bare tetragonal SrTiO3(001), SrO-ended, etch step PF3(g) → F (on 3 Sr and 1 Ti) + PF2 (on 1 O and 2 Sr) (PF3 breaking its P-F bond), 1.21 nm² cell by ωB97M-V//r2SCAN+rVV10 (remark: not checked against measurements; the path starts from an adduct; the saddle covers only a later part of the step; the saddle may be that of another motion) -> activation barrier relative to the initial state 0.09 eV, transition-state energy relative to the separated reactants -2.76 eV, effective activation energy Ea,eff (largest uphill climb from any state to a later one) 0.09 eV
Mo_Se adjacent to V_Se in the same Se plane, free-standing 2H-MoSe2 single layer by HSE06 (remark: not checked against measurements) -> formation energy when neutral (from bcc Mo and solid Se) 7.27 eV, E_form of the neutral defect, Mo-rich 4.96 eV, E_form of the neutral defect, Se-rich 9.58 eV